DFT results

* YInN2 [P4/nmm]: r²SCAN direction-averaged hole mass m<sub>h</sub> (harmonic mean) 0.708 m_e
* Lu4InNbO10 [Cc]: r²SCAN (remark: doubtful) direction-averaged hole mass m<sub>h</sub> (harmonic mean) 7.684 m_e
* Li4ZrTiSi2O10 [P4mm], -1.2% biaxial strain in the (001) plane: RPBE direction-averaged hole mass m<sub>h</sub> (harmonic mean) 1.652 m_e
* B<sub>3</sub>PAs<sub>2</sub> [Imm2]: WC direction-averaged hole mass m<sub>h</sub> (harmonic mean) 0.260 m_e
* InBi<sub>3</sub>S<sub>3</sub>Se<sub>3</sub> [R3m]: revPBE+D3(BJ) direction-averaged hole mass m<sub>h</sub> (harmonic mean) 0.582 m_e
* LaMg<sub>4</sub>NaSb<sub>4</sub> [P2/m], fixed NaMg<sub>4</sub>LaBi<sub>4</sub> cell: BLYP+D3 direction-averaged hole mass m<sub>h</sub> (harmonic mean) 0.251 m_e
* LuLaO<sub>3</sub> [R-3c], at a pressure of 16 GPa: mBJ direction-averaged hole mass m<sub>h</sub> (harmonic mean) 1.443 m_e
* ordered MoSe<sub>1.5</sub>Te<sub>0.5</sub> [P3m1], +2.4% biaxial (0001) strain at constant perpendicular cell length: GGA-PBE direction-averaged hole mass m<sub>h</sub> (harmonic mean) 1.014 m_e
* ordered Cd<sub>0.5</sub>Zn<sub>0.5</sub>Te [P3m1], -3% strain applied along the [11-20] axis: LDA direction-averaged hole mass m<sub>h</sub> (harmonic mean) 0.180 m_e, strain energy E<sub>s</sub> 4.718 meV atom⁻¹, longitudinal stress in uniaxial tension (+) or compression (−) -1.717 GPa
* ScGaInAlO6 [Cm]: GGA-PBE (remark: doubtful) direction-averaged hole mass m<sub>h</sub> (harmonic mean) 2.057 m_e
* MoO<sub>3</sub>, two-dimensional (2D) nanosheet, isotropic in-plane strain of +0.75%: GLLB-SC direction-averaged hole mass m<sub>h</sub> (harmonic mean) 1.340 m_e
* Sr2HfZrO6 [Fm-3m]: GGA-PBE direction-averaged hole mass m<sub>h</sub> (harmonic mean) 1.305 m_e
* YScO3 [R-3c]: r²SCAN direction-averaged hole mass m<sub>h</sub> (harmonic mean) 0.793 m_e
* AlIn<sub>2</sub>N<sub>3</sub> [I-4m2]: GGA-PBE direction-averaged hole mass m<sub>h</sub> (harmonic mean) 0.165 m_e
* Pb3GeSe4 [Cm], at 3 GPa: vdW-DF-cx direction-averaged hole mass m<sub>h</sub> (harmonic mean) 0.288 m_e
* HfAl<sub>2</sub>PbO<sub>6</sub> [Imm2], under biaxial strain of -1% in the (010) plane: GGA-PBE direction-averaged hole mass m<sub>h</sub> (harmonic mean) 1.332 m_e, strain energy E<sub>s</sub> 2.133 meV atom⁻¹, ⟨σ<sub>∥</sub>⟩ (tension positive) -2.959 GPa
* WZrO<sub>5</sub> [Pm], +2% biaxial (001) strain at constant perpendicular cell length: rev-vdW-DF2 direction-averaged hole mass m<sub>h</sub> (harmonic mean) 1.950 m_e, strain energy E<sub>s</sub> 11.87 meV atom⁻¹, ⟨σ<sub>∥</sub>⟩ (tension positive) 6.716 GPa
* ordered GaP<sub>0.5</sub>As<sub>0.5</sub> [Pm], under biaxial strain of +2.4% in the (010) plane: LDA direction-averaged hole mass m<sub>h</sub> (harmonic mean) 0.114 m_e, strain energy E<sub>s</sub> 12.56 meV atom⁻¹, ⟨σ<sub>∥</sub>⟩ (tension positive) 4.008 GPa
* CsRbCd2F6 [Fm-3m], -2% uniaxial strain along [111]: RPBE (remark: doubtful) direction-averaged hole mass m<sub>h</sub> (harmonic mean) 1.003 m_e
* Ta<sub>2</sub>LiRbO<sub>6</sub> [Pmm2], -1% strain applied along the [100] axis: GGA-PBE (remark: doubtful) direction-averaged hole mass m<sub>h</sub> (harmonic mean) 1.728 m_e
* Ti<sub>3</sub>SrBa<sub>2</sub>O<sub>9</sub> [Cm]: GGA-PBEsol (remark: doubtful) direction-averaged hole mass m<sub>h</sub> (harmonic mean) 1.166 m_e
* Zr<sub>2</sub>SrBaO<sub>6</sub> [Pmm2]: GGA-PBE (remark: doubtful) direction-averaged hole mass m<sub>h</sub> (harmonic mean) 1.325 m_e
* KCNTe [Pbcm]: GGA-PBEsol direction-averaged hole mass m<sub>h</sub> (harmonic mean) 2.041 m_e, G<sub>Hill</sub> 7.12 GPa, Young's modulus (Voigt–Reuss–Hill average) 18.27 GPa, Poisson's ratio (Voigt–Reuss–Hill average) 0.283, polycrystalline P-wave velocity 2.703 km/s
* Sn<sub>2</sub>GeSiO<sub>8</sub> [C2/m]: mBJ direction-averaged hole mass m<sub>h</sub> (harmonic mean) 1.732 m_e
* Zn<sub>3</sub>Pb<sub>2</sub>S<sub>4</sub>Se [R3m]: GGA-PBEsol direction-averaged hole mass m<sub>h</sub> (harmonic mean) 0.376 m_e
* Zn<sub>2</sub>SO [Cm], +4.5% shear deformation between [001] and [100]: GLLB-SC (remark: doubtful) direction-averaged hole mass m<sub>h</sub> (harmonic mean) 0.627 m_e
* Al<sub>3</sub>GaP<sub>3</sub>As [Cm], under biaxial strain of +2% in the (001) plane: GGA-PBEsol direction-averaged hole mass m<sub>h</sub> (harmonic mean) 0.258 m_e, strain energy E<sub>s</sub> 7.315 meV atom⁻¹, ⟨σ<sub>∥</sub>⟩ (tension positive) 2.784 GPa
* AlCuCl<sub>4</sub> [P2/m]: PBE+D3(BJ) (remark: doubtful) direction-averaged hole mass m<sub>h</sub> (harmonic mean) 4.746 m_e
* TaCu<sub>3</sub>As<sub>2</sub>I<sub>2</sub> [Cmm2], +1.5% biaxial (010) strain at constant perpendicular cell length: GGA-PBEsol direction-averaged hole mass m<sub>h</sub> (harmonic mean) 0.430 m_e, strain energy E<sub>s</sub> 2.684 meV atom⁻¹, ⟨σ<sub>∥</sub>⟩ (tension positive) 1.252 GPa
* AlGaSc<sub>2</sub>O<sub>6</sub> [Cm], +0.75% strain applied along the [100] axis: optB88-vdW (remark: doubtful) direction-averaged hole mass m<sub>h</sub> (harmonic mean) 2.215 m_e
* K2Cu2SeTe [P4mm]: GGA-PBEsol (remark: doubtful) direction-averaged hole mass m<sub>h</sub> (harmonic mean) 0.268 m_e
* Ca<sub>4</sub>GeN<sub>4</sub> [P2<sub>1</sub>/c], +3% biaxial (010) strain at constant perpendicular cell length: r²SCAN (remark: doubtful) direction-averaged hole mass m<sub>h</sub> (harmonic mean) 1.874 m_e